DFT results

zinc-blende aluminum phosphide (space group No. 216), F at an interstitial site (F(i)), N_defect = 1e20 cm^-3, charge state -1, free-carrier scattering omitted / HSE06 (partly with r²SCAN force constants) + T-matrix and Boltzmann transport (remark: the same calculation in r2SCAN missed its lab check on dopants that give free carriers; the defect's scattering is probably a little low; rough, as an atom is too loosely held to be harmonic) / phonon thermal conductivity at 300 K with mean free paths limited to 20 nm by boundary scattering: 10.4 W m⁻¹ K⁻¹ / phonon thermal conductivity at 300 K with mean free paths limited to 100 nm by boundary scattering: 19.6 W m⁻¹ K⁻¹ / phonon thermal conductivity at 300 K with mean free paths limited to 1000 nm by boundary scattering: 30.1 W m⁻¹ K⁻¹
(111)-oriented bixbyite In2O3 with a bare surface, C atom (bonded to 3 H and N; one of 8 alike) of intact adsorbed Hf(NMe2)4, adsorbed at an areal density of 0.56/nm² / r²SCAN ΔSCF on r²SCAN+rVV10 geometries (remark: its lab check passed, but had no case like this) / C 1s binding energy (referenced to the vacuum level of the adsorbate-free surface, calibrated to one measured line): 290.85 eV
reaction 3 NiSi(s) + Ni(PF3)4(g) → 2/3 Ni5P4(s) + 2/3 NiP2(s) + 3 SiF4(g) / RPBE//rev-vdW-DF2 (remark: this method missed its lab check, putting depositions too far uphill) / ΔG at 200 °C with each gas at 1 bar: -9.62 eV / ΔG at 300 °C with each gas at 1 bar: -9.87 eV / ΔG at 400 °C with each gas at 1 bar: -10.10 eV
(-111)-oriented monoclinic HfO2 after surface hydroxylation (2.3 × 10¹⁴ terminal and 2.3 × 10¹⁴ bridging OH groups/cm²), Ta atom (in C12H29N3Ta; bonded to 3 N, and to 2 O of the surface) of the adsorbed product of the step O-H* + Ta(NtBu)(NEt2)3 → O-Ta(NtBu)(NEt2)2* + HNEt2, adsorbed at an areal density of 0.76/nm² / PBEsol ΔSCF on r²SCAN+rVV10 geometries (remark: its lab check passed, but had no case like this; its calibration, in a metal, may not carry over; the product may have lower forms; less sure for a transition metal in a compound) / Ta 4f7/2 binding energy (referenced to the vacuum level of the adsorbate-free surface, calibrated to one measured line): 29.56 eV